DFT results

amorphous In-Ga oxide (In:Ga = 1:2), O atom (bonded to 1 In and 2 Ga; 3.22 Å from the defect) at interstitial H (charge -1; as a hydroxyl; nearest metals Ga at 2.4 Å, Ga at 2.5 Å, Ga at 2.7 Å, Ga at 2.8 Å and In at 3.2 Å) by LAK on r2SCAN geometries (remark: such values missed their lab check; a learned potential made the glass; it may ionize in a larger cell; metals trap two of the electrons, and in HSE06 such forms are almost never as stable as charge +1) -> quadrupole coupling C_Q of ¹⁷O 4.96 MHz
amorphous In-Ga-O with In:Ga = 1:5, O atom (bonded to 2 In and 1 Ga; 3.61 Å from the defect) at interstitial H (charge +1; as a hydroxyl; nearest metals Ga at 2.3 Å, Ga at 2.5 Å, Ga at 2.6 Å, Ga at 3.0 Å and Ga at 3.2 Å) by LAK on r2SCAN geometries (remark: such values missed their lab check; a learned potential made the glass; the sign means little, as η is near 1) -> quadrupole coupling C_Q of ¹⁷O -4.71 MHz
amorphous Ga-Zn oxide (Ga:Zn = 5:1), O atom (bonded to 2 Ga and 1 Zn; 3.01 Å from the defect) at an O vacancy with one H 2.4 Å away (charge -1; as H on metal; the missing O was bonded to 3 Ga; the metals nearest to the vacant site are Ga at 1.5 Å, Ga at 1.7 Å, Ga at 2.1 Å, Ga at 3.1 Å and Zn at 3.4 Å) by LAK on r2SCAN geometries (remark: such values missed their lab check; a learned potential made the glass; metals trap two of the electrons; the sign means little, as η is near 1) -> quadrupole coupling C_Q of ¹⁷O 4.71 MHz
amorphous Ga-Zn-O with Ga:Zn = 2:1, O atom (bonded to 2 Ga and 1 Zn; 3.96 Å from the defect) at an O vacancy with one H 2.0 Å away (charge -1; as H on metal; the missing O was bonded to 2 Ga and 2 Zn; the metals nearest to the vacant site are Ga at 1.5 Å, Zn at 1.6 Å, Ga at 2.0 Å, Zn at 2.7 Å and Zn at 2.8 Å) by r2SCAN (remark: such values missed their lab check; a learned potential made the glass; metals trap two of the electrons) -> quadrupole coupling C_Q of ¹⁷O 5.21 MHz, field-gradient asymmetry η 0.23
amorphous In-Ga-Zn-O (In:Ga:Zn = 3:2:1), O atom (neighbours Ga at 1.81 Å (which has 4 O), Zn at 1.94 Å (3 O), In at 2.09 Å (5 O); 2.86 Å from the defect) at an O vacancy (charge 0; the missing O was bonded to 1 Ga and 3 Zn; nearest metals Zn at 1.6 Å, Ga at 1.7 Å, Zn at 2.3 Å, Zn at 2.5 Å and In at 3.2 Å) by LAK on r2SCAN geometries (remark: such values missed their lab check; a learned potential made the glass) -> quadrupole coupling C_Q of ¹⁷O 4.36 MHz, field-gradient asymmetry η 0.40
amorphous Ga-Zn-O with Ga:Zn = 1:1, O atom (bonded to 2 Ga and 2 Zn; 3.78 Å from the defect) at an O vacancy (charge 0; the missing O was bonded to 2 Ga and 1 Zn; nearest metals Ga at 1.2 Å, Ga at 1.6 Å, Zn at 2.1 Å, Zn at 2.8 Å and Ga at 3.2 Å) by r2SCAN (remark: such values missed their lab check; a learned potential made the glass) -> quadrupole coupling C_Q of ¹⁷O 2.71 MHz, field-gradient asymmetry η 0.49
amorphous In-Zn oxide (In:Zn = 5:1), O atom (bonded to 4 In; 3.78 Å from the defect) at interstitial H (charge -1; as a hydroxyl; nearest metals In at 2.4 Å, In at 2.7 Å, In at 2.8 Å, In at 2.8 Å and Zn at 3.2 Å) by r2SCAN (remark: such values missed their lab check; a learned potential made the glass; it may ionize in a larger cell; metals trap two of the electrons, and in HSE06 such forms are almost never as stable as charge +1; includes a lasting rearrangement of the glass) -> quadrupole coupling C_Q of ¹⁷O 2.11 MHz, field-gradient asymmetry η 0.73
amorphous In-Ga oxide (In:Ga = 2:1), O atom (bonded to 3 In and 1 Ga; 3.23 Å from the defect) at an O vacancy (charge 0; the missing O was bonded to 2 In and 2 Ga; nearest metals Ga at 1.6 Å, In at 2.1 Å, Ga at 2.2 Å, In at 2.4 Å and Ga at 3.4 Å) by HSE06 on r2SCAN geometries (remark: such values missed their lab check; a learned potential made the glass; the structure isn't a minimum in HSE06) -> quadrupole coupling C_Q of ¹⁷O 3.32 MHz
amorphous In-Ga-Zn oxide (In:Ga:Zn = 1:3:6), O atom (bonded to 4 Zn; 3.12 Å from the defect) at two interstitial H from a split H2 (charge 0; as one H on metal and a hydroxyl; the metals nearest to either H are Zn at 1.7 Å, Zn at 1.8 Å, Ga at 2.3 Å, Zn at 2.5 Å and In at 2.7 Å) by HSE06 on r2SCAN geometries (remark: such values missed their lab check; a learned potential made the glass) -> quadrupole coupling C_Q of ¹⁷O 1.78 MHz
amorphous Ga2O3, O atom (bonded to 3 Ga; 3.59 Å from the defect) at an O vacancy (charge 0; the missing O was bonded to 3 Ga; nearest metals Ga at 1.4 Å, Ga at 1.8 Å, Ga at 2.2 Å, Ga at 2.8 Å and Ga at 3.0 Å) by HSE06 on r2SCAN geometries (remark: such values missed their lab check; a learned potential made the glass) -> quadrupole coupling C_Q of ¹⁷O 4.80 MHz
amorphous In-Zn oxide (In:Zn = 2:1), O atom (bonded to 3 In and 1 Zn; 2.97 Å from the defect) at two interstitial H from a split H2 (charge 0; as one H on metal and a hydroxyl; the metals nearest to either H are Zn at 1.8 Å, In at 2.0 Å, Zn at 2.5 Å, In at 2.6 Å and In at 2.6 Å) by HSE06 on r2SCAN geometries (remark: such values missed their lab check; a learned potential made the glass) -> quadrupole coupling C_Q of ¹⁷O -2.38 MHz
amorphous In-Ga oxide (In:Ga = 1:1), O atom (bonded to 3 In and 1 Ga; 3.13 Å from the defect) at an O vacancy holding one H (charge +1; as H on metal; the missing O was bonded to 2 In and 1 Ga; nearest metals Ga at 1.7 Å, In at 2.2 Å, In at 2.3 Å, In at 3.6 Å and In at 3.7 Å) by r2SCAN (remark: such values missed their lab check; a learned potential made the glass) -> quadrupole coupling C_Q of ¹⁷O 1.34 MHz, field-gradient asymmetry η 0.73